Computed values

When the reaction SnH4(g) + H* → SnH3* + H2(g) (exchange with a surface group; the two bonds swap partners) at a surface Ge atom next to Ge on Si(001)-2x1:H (2.36 nm² surface cell) is calculated with transition-state theory on HSE06-D3(BJ)//r2SCAN+rVV10 (remark: not checked against measurements), the lg(k/s⁻¹), adsorbed state → TS, at 800 °C is 3.8.
When the reaction Ge2H6(g) → GeH3* + GeH3* (dissociative adsorption) at two bonded surface atoms (bare Si and bare Si) on otherwise H-covered Si(110) (1.25 nm² cell) is calculated with transition-state theory on rev-vdW-DF2//r2SCAN+rVV10 (remark: r2SCAN+rVV10 missed its lab check on barriers), the lg(k/s⁻¹), adsorbed state → TS, at 800 °C is 11.1 and the lg(k/s⁻¹), adsorbed state → TS, at 1000 °C is 11.4.
When the reaction O-H* + SiH2(NEt2)2 → O-SiH(NEt2)2* + H2 (first ligand exchange) on α-cristobalite SiO2(101) with 4.9 single silanols per nm² (1.63 nm² cell) is calculated with transition-state theory on rev-vdW-DF2//r2SCAN+rVV10 (remark: r2SCAN+rVV10 missed its lab check on barriers), the log10(kf/s⁻¹) at 100 °C starting from the adsorbed pre-reaction complex is -5.6, the log10(kf/s⁻¹) at 200 °C starting from the adsorbed pre-reaction complex is -1.9, the log10(kf/s⁻¹) at 300 °C starting from the adsorbed pre-reaction complex is 0.5 and the log10(kf/s⁻¹) at 400 °C starting from the adsorbed pre-reaction complex is 2.2.
When the etch step (*N)2(*NH)SiCl + HF(g) + HF(g) → (*N)2(*NH)SiF + HCl(g) + HF(g) (HF replacing Cl, with a second HF as the proton's relay) on β-Si3N4(0001) with 6.0 Cl and 6.0 NH per nm² (1.50 nm² cell) is calculated with transition-state theory on rev-vdW-DF2//r2SCAN+rVV10 (remark: r2SCAN+rVV10 missed its lab check on barriers), the log₁₀[k(25 °C)/s⁻¹] for reaction from the adsorbed complex is -14.2, the log₁₀[k(250 °C)/s⁻¹] for reaction from the adsorbed complex is -3.8 and the log₁₀[k(600 °C)/s⁻¹] for reaction from the adsorbed complex is 1.7.